crystal & case & functional & remark & frozen-atom removal energy (to take neutral HfF4 far away with every atom frozen) [eV] \\
\hline
rearranged form of amorphous HfO2 with F & recoil ejection of HfF4 from the surface, kick along the outward normal to the group HfF4 as a whole with ligands that it shared with its neighbours, which has 2 Hf-O and 3 F-Hf bonds to the surface and whose Hf lies 1.90 Å below the highest atom, 1.19 nm² cell at 0 K & RPBE on r²SCAN geometries & not checked against measurements; a learned potential made the glass & 10.24 \\